Compound; Symmetry; Method; Result
LaEuZr2O7; No. 74; r²SCAN; total magnetic moment per atom 0.55 Bohr magnetons per atom
Ni2IrGa; No. 123; r²SCAN; "imaginary part of the interband dielectric function at 0.5 eV 88; imaginary part of the interband dielectric function at 0.75 eV 52; imaginary part of the interband dielectric function at 1 eV 48; imaginary part of the interband dielectric function at 1.25 eV 35; imaginary part of the interband dielectric function at 1.5 eV 24; imaginary part of the interband dielectric function at 2 eV 20"